First-principles data

Task: estimate the r2SCAN+rVV10 result for C2/m MgV2O6(001) on Fm-3m CaF2(111).
Answer: work of separation 0.368 J/m², shortest distance across 2.04 Å and interface dipole 0.758 eV

Q: What does r2SCAN+rVV10 give for cubic HfN(100) covered by 1T'-MoTe2(001)?
A: The work of separation is 1.51 J/m², the shortest distance across is 2.85 Å and the contact potential is 2.53 eV.

Task: estimate the r2SCAN+rVV10 result for cubic LaNi2(100) covered by TiSi2(010) (Cmcm).
Answer: work of separation 3.99 J/m², shortest distance across 2.21 Å and contact potential 1.81 eV

Task: estimate the r2SCAN+rVV10 result for orthorhombic YCuS2(100) covered by chalcopyrite MgGeP2(001).
Answer: work of separation 0.767 J/m², shortest distance across 2.45 Å and interface dipole -0.0327 eV

Task: estimate the r2SCAN+rVV10 result for hexagonal C(0001) covered by α-Ti3AlC2(0001).
Answer: work of separation 2.52 J/m², shortest distance across 2.20 Å and contact potential 0.550 eV

Task: estimate the r2SCAN+rVV10 result for Fd-3m ZrMo2(100) on Fd-3m Bi2Ir2O7(100).
Answer: work of separation 5.35 J/m², shortest distance across 1.99 Å and contact potential -1.03 eV

Task: estimate the r2SCAN+rVV10 result for trigonal Li2ZrF6(10-11) covered by trigonal PtSe2(0001) (remark: this method failed a lab check: work of separation).
Answer: work of separation 0.191 J/m²

Task: estimate the r2SCAN+rVV10 result for tetragonal Ga2AsP(001) [zincblende (100)] covered by cubic C(100).
Answer: work of separation 3.58 J/m² and shortest distance across 1.89 Å